| Formula | Symmetry | Method | WF [eV] |
|---|---|---|---|
| N4 Sc1 Ti5 (22-1) surface | P-1 | r2SCAN | 3.2 |
| Ac2 Pd6 Si1 (10-10) surface | P-3m1 | r2SCAN | 3.0 |